Ca3AgV4(PO4)8 (C2/m) by r2SCAN+U (remark: the magnetic order is undecided) => magnetic moment per atom 0.00 μ_B/atom